DFT results

[r2SCAN+rVV10] gadolinium-doped wurtzite GaN (16.7% of cation sites), (0001) film at +2% biaxial strain, one quasi-random Ga40Gd8N48 cell: average Bader charge of Ga = 1.63 e, average Bader charge of Gd = 1.92 e, average Bader charge of N = -1.68 e